Calculated properties

| compound | space group | method | remark | energy of mixing from Sr2TiSnO6 and Ba2TiSnO6 in the I4/m structure [meV/atom] |
|---|---|---|---|---|
| tetragonal BaSrTiSnO6 | I-4, tetragonal | MACE-MPA-0+D3(BJ) (machine-learned potential) | doubtful: the cell and its end members may not have kept one structure | 10.39 |